Calculated properties

The point defect Ti_{Nb} in Nb2O5 in P1, triclinic (Wyck. 1a, frac. coords. 0.94 0.35 0.53) was studied in r2SCAN with HSE06 band edges, where its unpaired-spin count for q = +1 equals 0.00, its unpaired-spin count for q = 0 equals 1 and its unpaired-spin count for q = -1 equals 0.00.
PdPtSe4 in P2/m, monoclinic was studied in r2SCAN+rVV10, where its dNN(Pt–Se) equals 2.50 Å and its dNN(Pd–Se) equals 2.52 Å.
Within DFT-r2SCAN, a (0 1 0) slab of Ca3IrO6 in P2_1/c, monoclinic (top layer O, then O) is found to have a surface relaxation Δz of the outer O atoms (relative to the slab center, outward positive) of -0.17 Å.
Within DFT-r2SCAN, PtSSb in P2_13, cubic is found to have a N(EF) including spin-orbit coupling of 0.42 per eV per atom.
The point defect As_{Se} in CdI2-type Se2Sn was studied in r2SCAN+rVV10 with HSE06 band edges, where its full width at half maximum of the emission band at 300 K for hole capture at charge -1 equals 0.26 eV.
The point defect Mg_{Cu} in CdCu2GeSSe3 in Cm, monoclinic was studied in r2SCAN with HSE06 band edges, where its E(+1/0) - E_VBM equals 1.01 eV and its donor ionization energy (+1/0) equals 0.01 eV.
Within r2SCAN+rVV10 with HSE06 band edges, the point defect Ni_{Mg} in ordered Mg0.5Cd0.5Te in Pmn2_1, orthorhombic is found to have a zero-phonon line for hole capture in charge state -1 of 1.52 eV, a lattice reorganization energy λ (h⁺ capture, initial q = -1) of 0.17 eV, a mean phonon energy ħω for hole capture at q = -1 of 22 meV, a lower bound on the HR factor for hole capture at charge -1 of 7.4, a classical barrier height Eb for nonradiative h⁺ capture at q = -1 of 2.74 eV and an emission peak energy for radiative hole capture in charge state -1 of 1.35 eV.
Within r2SCAN+U, a (0 0 1) slab of Ca2O6ScW in P2_1/c, monoclinic (top layer 2 O, then ScW, from the bulk band edges) is found to have an ionization potential (IP) of 3.85 eV.